First-principles data

[PBEsol] InAuSb2 (P3m1), (11-20) surface, 8.6 Å film: DOS within ~0.2 eV of EF = 0.125 states/eV per atom